Simulation summary

According to r2SCAN+rVV10, orthorhombic YCrS3 (yttrium chromium sulfide) (Pnma, orthorhombic) has a density of 4.18 g/cm³, an energy above competing phases of 15 meV/atom and a cohesive energy of 5.20 eV/atom. At the r²SCAN level, orthorhombic La4Zn5P (lanthanum zinc phosphide) (Cmcm, orthorhombic) shows a density of 5.95 g/cm³, an energy above competing phases of 63 meV/atom, a cohesive energy of 3.26 eV/atom and a states at Fermi level of 0.86 per eV per atom. At the r²SCAN level, BaSnMoO6 (P42/mmc) shows a density of 5.88 g/cm³, an energy above competing phases of 237 meV/atom and a cohesive energy of 5.33 eV/atom. According to r2SCAN+U, monoclinic ordered CoI0.5Br1.5 (C2, monoclinic) has a density of 4.05 g/cm³ and an energy above competing phases of 14 meV/atom.